When Ba₂SrPd₄Sn₃ [P-4m2, No. 115] is calculated with DFT (r2SCAN), the quadrupole coupling size (Sr) is 77.9 MHz and the highest NQR line (Sr) is 13.0 MHz.
We ran DFT (r2SCAN) on Y₂CuGa [P2₁/m, No. 11] and found that its quadrupole coupling size (Ga) is 12.1 MHz and its highest NQR line (Ga) is 6.69 MHz.
We ran r2SCAN+rVV10 on CsAg₂TaS₄ [Ama2, No. 40] and found that its quadrupole coupling size (Ta) is 266 MHz and its highest NQR line (Ta) is 56.5 MHz.
We ran DFT (r2SCAN) on SrMgSn(PO₄)₂ [P-1, No. 2] and found that its quadrupole coupling size (Mg) is 10.4 MHz, its highest NQR line (Mg) is 2.95 MHz, its field gradient Vzz (Sn) is -25.1 ×10²¹ V/m² and its field gradient's asymmetry (Sn) is 0.18.
We ran r2SCAN+rVV10 on Tl₃CrSb₂Te₆ [C2/m, No. 12] and found that its quadrupole coupling size (Sb) is 9.03 MHz and its highest NQR line (Sb) is 2.62 MHz.
We ran r2SCAN+U on CsNpSbO₆ [Imma, No. 74] and found that its quadrupole coupling size (Sb) is 75.2 MHz and its highest NQR line (Sb) is 22.5 MHz.
When CsBaCo₂Br₈ [P-1, No. 2] is calculated with r2SCAN+U+rVV10, the quadrupole coupling size (Ba) is 21.4 MHz, the highest NQR line (Ba) is 11.0 MHz, the field gradient Vzz (Co) is -3.21 ×10²¹ V/m², the field gradient's asymmetry (Co) is 0.46, the quadrupole coupling size (Co) is 32.6 MHz and the highest NQR line (Co) is 6.84 MHz.
We ran r2SCAN+U on MgCoMn₃O₈ [C2/m, No. 12] and found that its quadrupole coupling size (Co) is 142 MHz and its highest NQR line (Co) is 30.5 MHz.
When TiPdCuAu [I-4m2, No. 119] is calculated with DFT (r2SCAN), the quadrupole coupling size (Pd) is 86.4 MHz, the highest NQR line (Pd) is 25.9 MHz, the field gradient Vzz (Cu) is -0.07 ×10²¹ V/m², the field gradient's asymmetry (Cu) is 0.00, the quadrupole coupling size (Cu) is 0.384 MHz and the highest NQR line (Cu) is 0.192 MHz.
When YbRu3B2 [P6/mmm] is calculated with DFT (r2SCAN), the quadrupole coupling size (B) is 0.152 MHz and the highest NQR line (B) is 0.076 MHz.
We ran r2SCAN+rVV10 on C₁₇H₁₃ClN₄O [P-1, No. 2] and found that its quadrupole coupling size (Cl) is 69.0 MHz and its highest NQR line (Cl) is 34.6 MHz.
When La₂ZrPt₄Ge₃ [P-4m2, No. 115] is calculated with DFT (r2SCAN), the quadrupole coupling size (Zr) is 27.5 MHz and the highest NQR line (Zr) is 8.25 MHz.